Calculated properties

crystal  case  functional  remark  initial-state Zn 1s binding-energy shift (relative to its element's mean in the defect-free film) [eV]  initial-state Zn 1s binding-energy shift (relative to the same atom without the defect) [eV]
amorphous Ga-Zn oxide (Ga:Zn = 1:5)  Zn atom (bonded to 4 O; 3.22 Å from the defect) at an O vacancy holding one H (charge +1; as H on metal; the missing O was bonded to 1 Ga and 2 Zn; nearest metals Zn at 1.7 Å, Zn at 1.9 Å, Ga at 2.4 Å, Zn at 2.8 Å and Zn at 2.8 Å)  r2SCAN  not checked against measurements; a learned potential made the glass; without the cell's charged background, about 0.2 eV higher per unit of positive charge; with the core hole its sign may differ  -0.07  0.07
amorphous indium-zinc oxide (1:3 In:Zn)  Zn atom (bonded to 4 O; 3.33 Å from the defect) at interstitial H (charge -1; as a hydroxyl; nearest metals Zn at 2.5 Å, In at 2.5 Å, Zn at 2.6 Å, In at 2.7 Å and Zn at 2.7 Å)  r2SCAN  not checked against measurements; a learned potential made the glass; it may ionize in a larger cell; metals trap two of the electrons, and in HSE06 such forms are almost never as stable as charge +1; without the cell's charged background, about 0.2 eV higher per unit of positive charge; with the core hole its sign may differ  -0.12  -0.06